DFT results

formula, space group, method, result
monoclinic CrICl2, C2/m, r2SCAN+U+rVV10, mean net atomic charge of Cr from Bader analysis 1.51 e; mean net atomic charge of I from Bader analysis -0.33 e; mean net atomic charge of Cl from Bader analysis -0.59 e
monoclinic CH8CuN2O5P2, C2/c, r2SCAN+rVV10, stiffness matrix element C11 21.5 GPa; stiffness matrix element C12 11.7 GPa; stiffness matrix element C13 13.3 GPa; stiffness matrix element C22 68.3 GPa; stiffness matrix element C23 20.5 GPa; stiffness matrix element C33 62.7 GPa
orthorhombic Sc3RbO5, Pnma, r2SCAN, E_form -3.47 eV atom⁻¹
orthorhombic Fe5MoTi6, Immm, r2SCAN, PDOS(EF) of titanium 3d orbitals per eV per atom of Ti 0.32; PDOS(EF) of molybdenum 4d orbitals per eV per atom of Mo 0.51; PDOS(EF) of iron 3d orbitals per eV per atom of Fe 0.59
orthorhombic AuAg3La3, Imm2, r2SCAN, density of states at the Fermi level with spin-orbit coupling 0.81 per eV per atom
orthorhombic NbZrB3, Cmcm, r2SCAN, minimum B–B interatomic distance 1.84 angstrom; closest Nb–B contact distance 2.43 angstrom; closest Zr–B contact distance 2.51 angstrom
Pt5PbSi, P4/mmm, r2SCAN, 3p-projected electron count per Si site in the occupied bands 2.8; centroid of the occupied Si 3p PDOS (EF = 0) -5.22 eV
Ba2Ge, Pnma, r2SCAN, closest Ba–Ge contact distance 3.33 angstrom